{"compound": "triclinic ordered PbSnS1.5Te0.5", "space_group": "No. 2", "method": "HSE12s", "theoretical largest gap near EF [eV]": 0.251, "theoretical energy gap between occupied and unoccupied states [eV]": 0.251}
{"compound": "trigonal ordered In0.25Ga0.75P0.25As0.75", "space_group": "No. 156", "system": "P-site S, 1 in 4", "method": "HSE06", "theoretical largest gap near EF [eV]": 0.348, "theoretical energy gap between occupied and unoccupied states [eV]": 0.000}